First-principles data

the reaction AlI3* → AlI2* + I* on Al/Sc-terminated Al3Sc(111) precovered with 2.5 (MeCp) per nm² (simulation cell of 2.03 nm² in the surface plane) was studied in rev-vdW-DF2 (remark: the surface itself rearranges; may include a further rebuilding of the surface), where its Al–I distance in the transition state, breaking bond equals 3.61 Å, its absolute value of the transition-state imaginary frequency, frozen slab equals 11 cm^-1, its Q_ads^TS (Bader, net) equals -1.17 e and its ZPE correction to E_a,fwd equals 0.00 eV.

Within rev-vdW-DF2, the AlI3* → AlI2* + I* step on a NiAl(110) slab with Al/Ni termination and 1.2 iPr-dad per nm² already adsorbed (1.64 nm² cell, iPr-dad: 1,4-diisopropyl-1,4-diazabutadiene) (remark: an earlier saddle may be higher) is found to have an Al–I distance in the transition state, breaking bond of 4.30 Å, an absolute value of the transition-state imaginary frequency, frozen slab of 15 cm^-1, a Q_ads^TS (Bader, net) of -0.17 e and a ZPE correction to E_a,fwd of 0.00 eV.